Calculated properties

Compound	System	Functional	Remark	Result
gaseous InMe(SH)	name: methyl(sulfanyl)indium	ωB97M-V//ωB97X-D3(BJ)	-	In 5p character of the orbital vacated on vertical ionization 30 %; In 5s character of the orbital vacated on vertical ionization 30 %; S 3p character of the orbital vacated on vertical ionization 15 %; C 2p character of the orbital vacated on vertical ionization 14 %; fraction of the orbital vacated by vertical ionization not spanned by the occupied free-atom shells 7 %; rms radius of the hole orbital for vertical ionization 2.1 Å
a-InGaZnO₄ at a low density of 5.24 g/cm³	O atom (bonded to 1 In, 1 Ga and 1 Zn; 3.48 Å from the defect) at an O vacancy (charge 0; the missing O was bonded to 2 Ga and 2 Zn; nearest metals Ga at 1.5 Å, Ga at 1.6 Å, Zn at 2.5 Å, Zn at 3.3 Å and Zn at 3.6 Å)	LAK on r²SCAN geometries	such values missed their lab check; a learned potential made the glass	C_Q (e²qQ/h) of ¹⁷O 4.51 MHz